Computed values

reaction 15/4 [AlH(CH3)2]2(g) + TiI4(g) → Al3Ti(s) + 4 Al(CH3)2I(g) + 1/2 AlH2(CH3)(g) + 13/2 CH4(g) by RPBE//rev-vdW-DF2 (remark: this method missed its lab check, putting depositions too far uphill) -> ΔE_rxn (electronic) -3.54 eV, thermodynamic driving force as ΔG of reaction at 200 °C, each gas at 1 bar -6.99 eV, thermodynamic driving force as ΔG of reaction at 300 °C, each gas at 1 bar -7.76 eV, thermodynamic driving force as ΔG of reaction at 400 °C, each gas at 1 bar -8.50 eV
reaction SiHI(a) → SiI(a) + H(a) on δ-Ni₂Si(100), Ni termination, b < a < c axis convention by harmonic transition-state theory on rev-vdW-DF2 (remark: this method missed its lab check on barriers; a bond is so stretched that an adsorbate may be little more than its pieces) -> log10 of the reverse reaction rate per site in s⁻¹ at unit coverages and 300 °C 12.3
bare Pt(111), inhibitor layer of bis(dimethylamino)dimethylsilane (bound by SiMe2(NMe2)2 → SiC6H17N2* + ½ H2), 1.67 nm² cell, 0.6 molecules per nm² by r²SCAN+rVV10 -> workfunction 4.22 eV
initially bare α-quartz SiO2(0001), closed by siloxane bridges, after adsorbing 1.4 HCl per nm², reaction HCl(g) → HCl(surface, split or whole), 1.44 nm² cell by rev-vdW-DF2//r²SCAN+rVV10 (remark: not checked against measurements; a rebuilt layer, which a real surface needn't reach) -> mean energy of reaction for building up this coverage from zero -0.83 eV, mean ΔE_rxn from 0.7 nm⁻² up to this coverage -0.82 eV
A15 Nb₃Te, r2SCAN structure by LAK -> v_F (Fermi-surface average) 5.58 ×10⁵ m/s
clean monoclinic HfO₂(1̄11) slab, C atom (bonded to 2 H and 2 C; one of 2 alike) of intact adsorbed Ru(EtCp)2, coverage 0.76 per nm² by r²SCAN+rVV10 -> smallest bonded C–H distance 1.09 Å, longest C-H bond distance 1.10 Å, smallest bond length d(C–C) 1.50 Å, longest C–C bond length 1.52 Å, height relative to the topmost heavy atom of the surface before adsorption 3.6 Å
bare RuAl(110), C atom (in C2H6N; bonded to 3 H and N) of reacted Sn(NMe2)4 (split into C6H18N3Sn (on Al and Ru) and C2H6N (on Al and Ru)), coverage 1.00 per nm² by r²SCAN ΔSCF on r²SCAN+rVV10 geometries (remark: its lab check passed, but had no case like this; other products may be lower) -> C 1s XPS peak position on a Fermi-referenced binding-energy scale calibrated with one measured line 285.13 eV
amorphous-phase Ga₂O₃, Ga atom (bonded to 5 O; to 6 O without the defect; 2.29 Å from the defect) at an O vacancy (charge 0; the missing O was bonded to 4 Ga; nearest metals Ga at 1.5 Å, Ga at 1.8 Å, Ga at 2.3 Å, Ga at 2.3 Å and Ga at 3.4 Å) by r²SCAN (remark: such values missed their lab check; a learned potential made the glass) -> gallium-71 quadrupolar coupling C_Q -16.2 MHz, η (EFG) 0.24
wurtzite Al0.75Sc0.25N with La on 8.33% of the cation sites, (0001) film at -2% biaxial strain, one quasi-random Al32Sc12La4N48 cell by r²SCAN (remark: not checked against measurements) -> low-frequency dielectric constant for E ⊥ c, clamped cell 10.70, ε_33^S (static) 13.88
adsorbed AlClI on the Al-terminated γ-TiAl(110) surface by rev-vdW-DF2 -> net atoms-in-molecules (AIM) charge of the adsorbate -0.78 e, work function change upon adsorption at one adsorbate per 1.37 nm² 0.28 eV, top harmonic vibrational frequency of the adsorbed species 374 1/cm
a-InGaZnO₄ model prepared by cooling at 3 K/ps, Ga atom (bonded to 4 O; 3.76 Å from the defect) at an O vacancy (charge 0; the missing O was bonded to 1 In and 2 Ga; nearest metals Ga at 1.7 Å, In at 1.9 Å, Ga at 2.4 Å, In at 3.3 Å and Ga at 3.4 Å) by LAK on r²SCAN geometries (remark: such values missed their lab check; a learned potential made the glass) -> gallium-71 quadrupolar coupling C_Q -19.4 MHz
aqueous conversion of [In(C10H12N2O8)(H2O)2]⁻ (dodecahedral, singlet, ligand bound by 2 amine N and 4 carboxyl O) to [In(C10H12N2O8)]⁻ (octahedral, singlet, ligand bound by 2 amine N and 4 carboxyl O), balanced by liquid water; ligand, in any protonation state: ethylenediaminetetraacetate by r²SCAN-D4/SMD//B3LYP-D4 with no outer waters (remark: not checked against measurements) -> ΔG⦵ at 25 °C 0.2 kJ/mol
oxygen vacancy near the a-Al₂O₃/a-InGaZn₄O₇ interface, 0.2 Å into the amorphous InGaZn4O7 from interface 2, total charge 0, reaction: the O vacancy + H2 → 2 H on its cations by r²SCAN+rVV10 (remark: one path at one site in one model; not checked against measurements) -> IS energy referenced to the separated reactants, neutral site and gas-phase H₂ 0.19 eV, TS energy referenced to the separated reactants, neutral site and gas-phase H₂ 1.04 eV, final-state energy on the reaction path, measured from the unreacted neutral site and isolated H₂ -0.01 eV
GaN (wurtzite), Zn content 8.33% and Si content 8.33% of cation sites, (0001) film at 0% biaxial strain, one quasi-random Ga40Zn4Si4N48 cell by PBEsol (remark: the same calculation in r2SCAN+rVV10 missed its lab check) -> optical dielectric constant normal to the c-axis 5.83, optical dielectric constant along the c-axis 6.05
Cu₂O(100) with a bridging OH density of 5.6 nm⁻², as a model of the native oxide on Cu, reaction O-H* + SiMe2(NMe2)2 → O-SiMe2(NMe2)* + HNMe2 (SiMe2(NMe2)2 = bis(dimethylamino)dimethylsilane), 1.43 nm² cell by rev-vdW-DF2//r²SCAN+rVV10 (remark: not checked against measurements) -> reaction energy before product desorption, relative to the separated reactants -1.37 eV, ΔE_r for non-interacting reactants going to non-interacting products -1.00 eV, reaction energy for desorption of the gaseous product 0.37 eV
aqueous-phase [Al(C₃H₇NO₂)(OH)(H₂O)₄]2+, octahedral, singlet, ligand bound by 1 carboxyl O, protonated at amine N; ligand, in any protonation state: β-alaninate by B3LYP-D4/C-PCM with no outer waters -> bond distance d(O–H) for the H with the most positive atomic charge 0.972 Å, ZPE correction 597.9 kJ/mol, coordination number of Al 6
calcium platinum germanide (CaPtGe) [Pnma], r2SCAN structure, axes b < a < c by PBEsol -> ballistic conductance per unit area across the (111) plane 0.458 ×10¹⁵ S/m²
the Σ17 (334)[1-10] symmetric tilt grain boundary in bcc Mo by r²SCAN + Landauer transport (remark: this method missed its lab check; may not be converged) -> ASR (area-specific resistance) 0.741 fΩ m², mean reflection coefficient for electrons 47.3 %, specific Landauer conductance (per unit area) 0.6377 ×10¹⁵ S/m²
Ne + Pt system (two neutral atoms in free space), lowest electronic state found, head-on collision, by centre-of-mass energy by scalar-relativistic PBE0 (remark: not checked against measurements) -> turning-point distance for a collision energy of 300 eV 0.740 Å, turning-point distance for a collision energy of 1000 eV 0.524 Å, turning-point distance for a collision energy of 3000 eV 0.3585 Å
a-In–Ga–Zn–O with cation ratio In:Ga:Zn = 1:1:2, O atom (bonded to 1 In, 1 Ga and 2 Zn; 3.86 Å from the defect) at an O vacancy holding two H (charge +2; as one H on metal and a hydroxyl; the missing O was bonded to 1 In and 3 Zn; nearest metals Zn at 2.0 Å, Zn at 2.0 Å, In at 2.1 Å, Zn at 2.4 Å and Zn at 3.6 Å) by LAK on r²SCAN geometries (remark: such values missed their lab check; a learned potential made the glass) -> ¹⁷O quadrupole coupling constant (C_Q) -2.46 MHz
H₃O⁺-mediated Ga–O bond hydrolysis in GaF₂(H₂O)–OGa(OH)₂(H₂O) (Ga₂O₃ cluster model) in aqueous solution, 3 further explicit waters, etchant at 1 mol/L, hydrolysis by r²SCAN-D4/SMD//B3LYP-D4 (remark: this method missed its lab check; includes the metal's uptake of water; the metal may hold too few waters; forms with a further bridge, which can be much lower, were left out) -> Gibbs free energy of the reactant complex relative to the separated reactants at 25 °C -33.3 kJ/mol, free energy change from the separate reactants to the Ga-O bond-breaking transition state at 25 °C 2.3 kJ/mol, Gibbs energy ΔG of the post-reactive complex relative to the reactants at infinite separation (25 °C) -13.4 kJ/mol
BP [F4̄3m], ISF lying in the (111) plane by HSE06 on r²SCAN geometries -> potential energy offset for electrons across the fault, cation-face side minus anion-face side -0.101 eV
Sc + Zn system (two neutral atoms in free space), lowest electronic state found, relative to the separate atoms by scalar-relativistic r²SCAN (remark: not checked against measurements) -> pair potential V(r) at r = 1.8 Å 3.590 eV, pair potential V(r) at r = 2 Å 1.452 eV, pair potential V(r) at r = 2.2 Å 0.391 eV, pair potential V(r) at r = 2.4 Å -0.078 eV, pair potential V(r) at r = 2.6 Å -0.227 eV
aluminum nitride (AlN), (Hᵢ + V_N) complex, charge +1, spin 1/2, about C1 symmetry, nucleus: H with 2 Al at 1.76 to 1.79 Å, part of the defect, 2.47 Å from the atom with the most spin by HSE06 (remark: this charge is never the stable one) -> ¹H principal hyperfine coupling constant (smallest in magnitude) 121 MHz, ¹H A-tensor principal component of second-largest magnitude 124 MHz, largest-magnitude eigenvalue of A(¹H) 150 MHz